Calculated properties

We ran r²SCAN on tetragonal TaRuPt2 (space group P4/mmm, #123) and found that its unscreened Drude plasma frequency ħω_p is 4.60 eV, its minimum unscreened plasma energy over polarizations is 4.07 eV, its lowest plasmon energy is 14.19 eV, its total solar absorptance of an opaque surface is 40 %, its luminous transmittance of a 10 nm thick film is 9 % and its spectral width of the indefinite-permittivity range is 0.00 eV. When orthorhombic Ca2AgGa3 (space group Fmmm, #69) is calculated with r²SCAN, the unscreened Drude plasma frequency ħω_p is 4.64 eV, the minimum unscreened plasma energy over polarizations is 4.03 eV, the lowest plasmon energy is 12.24 eV, the plasmonic quality factor −ε1/ε2 at 633 nm is 0.27, the total solar absorptance of an opaque surface is 38 % and the luminous transmittance of a 10 nm thick film is 31 %. We ran r²SCAN on tetragonal Co4Pd3 (space group I4/mmm, #139) and found that its unscreened Drude plasma frequency ħω_p is 6.47 eV, its minimum unscreened plasma energy over polarizations is 5.58 eV, its plasmonic quality factor −ε1/ε2 at 633 nm is 0.97, its total solar absorptance of an opaque surface is 26 %, its luminous transmittance of a 10 nm thick film is 22 % and its spectral width of the indefinite-permittivity range is 0.00 eV. We ran r²SCAN on cubic Y4GaAl12 (space group Im-3m, #229) and found that its unscreened Drude plasma frequency ħω_p is 4.22 eV, its lowest plasmon energy is 14.52 eV, its plasmonic quality factor −ε1/ε2 at 633 nm is 0.47, its total solar absorptance of an opaque surface is 31 %, its luminous transmittance of a 10 nm thick film is 15 % and its mean imaginary dielectric constant ε₂ due to interband transitions at wavelengths of 800 to 2500 nm is 54.